low-density non-crystalline InGaZnO$_{4}$ (mass density 5.53 g/cm³), O atom (of a hydroxyl; neighbours In at 2.19 Å (which has 6 O), In at 2.20 Å (6 O); H at 0.965 Å; 0.97 Å from the defect) at interstitial H (charge +1; as a hydroxyl; nearest metals In at 2.7 Å, In at 2.7 Å, Ga at 2.9 Å, In at 3.6 Å and Ga at 4.0 Å) / LAK with a full core hole on r2SCAN geometries (remark: such values missed their lab check; a learned potential made the glass) / oxygen K-edge absorption threshold shift ΔE relative to the same atom in the absence of the defect: 1.45 eV / O K-edge absorption centroid shift relative to the same atom without the defect: 0.72 eV